Crystal	Symmetry	System	Method	Remark	Result	experiment
MoNa₂O₆Ti	#123	-	WC	-	average DOS within approximately ±0.2 eV of the Fermi level 0.084 states/eV per atom	-
Cu	-	at 3 GPa	PBEsol	-	average DOS within approximately ±0.2 eV of the Fermi level 0.293 states/eV per atom; mean magnitude of the group velocity on the Fermi surface 11.03 10⁵ m/s; polarization-averaged intraband plasma energy 9.192 eV; orientationally averaged ρλ figure of merit 6.462 10⁻¹⁶ Ω m²	Cu (Fm-3m) at ambient pressure: plasma energy = 8.4 eV (300 K, infrared Drude fit)
CaIn₂	#227	-	r2SCAN	-	average DOS within approximately ±0.2 eV of the Fermi level 0.473 states/eV per atom	-
BaNiS2	P4/nmm	-1% uniaxial strain along [110]	MS2	doubtful	average DOS within approximately ±0.2 eV of the Fermi level 0.307 states/eV per atom	-
O₄TiW	#65	-1.5% biaxial strain in the (001) plane	PBE	-	average DOS within approximately ±0.2 eV of the Fermi level 0.645 states/eV per atom; energy difference ΔE with respect to the unstrained lattice 6.479 meV per atom; direction-averaged in-plane stress σ_ip (positive for tension) -6.051 GPa	-
Al₃CuNi₂	#6	+0.75% biaxial strain in the (100) plane	PBEsol	-	average DOS within approximately ±0.2 eV of the Fermi level 0.409 states/eV per atom; energy difference ΔE with respect to the unstrained lattice 0.595 meV per atom; direction-averaged in-plane stress σ_ip (positive for tension) 1.143 GPa	-
RbGaCuAs2	P-4m2	at 6 GPa	rSCAN	doubtful	average DOS within approximately ±0.2 eV of the Fermi level 0.183 states/eV per atom	-
B2 AuCd	-	+0.5% biaxial strain in the (110) plane	LDA	-	average DOS within approximately ±0.2 eV of the Fermi level 0.233 states/eV per atom; mean magnitude of the group velocity on the Fermi surface 15.57 10⁵ m/s; energy difference ΔE with respect to the unstrained lattice 0.421 meV per atom; direction-averaged in-plane stress σ_ip (positive for tension) 0.873 GPa	-